First-principles data

Within MS1, InAl5As3Bi3 (space group P3m1) is found to have a ΔE$_{f}$ of -0.2 eV/atom.